SnC (space group P6₃mc) (uniaxial [11̄00] strain of +3%, laterally clamped) was studied in PET-OMat-S (machine-learned potential), where its strain-induced change in total energy equals 10.99 meV atom⁻¹ and its stress along the uniaxial loading direction (positive for tension) equals 7.018 GPa. hexagonal MgCsCl₃ ((0001) plane strained biaxially by -4.5%, remaining dimensions unchanged) was studied in optB88-vdW, where its strain-induced change in total energy equals 24.10 meV atom⁻¹ and its mean in-plane normal stress in the tension-positive convention equals -3.249 GPa.